First-principles data

quartz (silica) (space group P3221), Li-Zr pair (Li(i)–Zr(Si)), charge 0, spin 1/2, about C2 symmetry, nucleus: Li with 4 O at 1.82 to 2.00 Å and 1 Si at 2.59 Å, part of the defect, 2.91 Å from the atom with the most spin by DD-PBE0 on HSE06 geometries -> ⁷Li isotropic hyperfine coupling constant 8.23 MHz, dipolar HFCC A_dip of ⁷Li (A∥ = A_iso + 2A_dip) 0.87 MHz, nuclear quadrupole coupling constant of lithium-7 -0.16 MHz, N↑ − N↓ in the atom's Voronoi cell 0.005 electrons